[r2SCAN+rVV10] amorphous Al2O3 with 7.2 OH per nm², reaction O-H* + MoO2Br2 → O-MoO2Br* + HBr at a full inhibitor layer of acetylacetone (enol) (bound by Hacac + OH* → C5H7O2* + H2O; 3.6 per nm²), less one molecule per cell,, 1.11 nm² cell (remark: an unconfirmed saddle; one patch of a glass that a learned potential made; the slab has a lower form): Bader charge on the reacting O atom in the transition state = -1.25 e, Bader charge on the reacting H atom in the transition state = 0.55 e, Bader charge on the reacting Mo atom in the transition state = 2.50 e, Bader charge on the reacting Br atom in the transition state = -0.65 e
[r2SCAN+rVV10] α-quartz SiO2(0001) with 9.7 × 10¹⁴ F atoms/cm², etch step (*O)2SiF2 + HF(g) → (*O)SiF3 + *OH (HF breaking the Si-O back bond), 1.44 nm² supercell (remark: charges from the smooth valence density): Bader charge on the reacting O in the TS = -1.56 e, Bader charge on the reacting Si in the TS = 3.29 e, Bader charge on the reacting F in the TS = -0.78 e, Bader charge on the reacting H in the TS = 0.70 e
[r2SCAN+rVV10] amorphous Ta2O5 with 4.7 OH per 100 Å² of surface, reaction Ru(dmbd)(CO)3 → Ru(dmbd)(CO)2* + CO (Ru(dmbd)(CO)3 = tricarbonyl(2,3-dimethylbutadiene)ruthenium), 1.27 nm² surface unit cell (remark: one patch of a glass that a learned potential made; other bonds change too; the slab has a lower form): Bader charge on the reacting O atom in the transition state = -1.21 e, Bader charge on the reacting Ru atom in the transition state = 0.85 e, Bader charge on the reacting C atom in the transition state = 1.16 e
[r2SCAN+rVV10] amorphous HfO2 with 6.7 OH per 100 Å² of surface, reaction HfCl4 → HfCl3* + Cl* at a full inhibitor layer of bis(dimethylamino)dimethylsilane (bound by SiMe2(NMe2)2 + H* → SiC4H12N* + C2H7N; 1.7 per nm²), 1.19 nm² surface unit cell (remark: includes a rearrangement of the surface; one patch of a glass that a learned potential made): Bader charge on the reacting O atom in the transition state = -1.31 e, Bader charge on the reacting Cl atom in the transition state = -0.75 e